Within HSE06, a film, in (100) orientation, of intermetallic Pd2ZnIn2 (roughly 10 angstroms thick, using the ordered phase's crystallographic axes, outermost indium atoms replaced by tin) is found to have a density of states within about 0.2 eV of the Fermi energy of 0.258 states/eV per atom.

Within r²SCAN, orthorhombic intermetallic ScNiSn (100) [#62] (9.9 Å slab) is found to have a density of states within about 0.2 eV of the Fermi energy of 0.487 states/eV per atom.

A two-dimensional (2D) nanosheet of monoclinic hafnium zirconium tin sulfide (Hf2ZrSnS8) [#12] (thickness 1 layer) was studied in HSE06+D3(BJ) (remark: doubtful: it includes the strain energy of another functional's geometry), where its formation energy from the elements equals -1.41 eV/atom.

Within PBEsol, monoclinic manganese vanadium platinum carbide (Mn3V2PtC2) [#8] is found to have a polycrystalline P-wave velocity of 6.852 km/s, a transverse sound velocity v_t of the polycrystalline aggregate of 3.807 km/s and a θ_D from elastic constants of 581.2 K.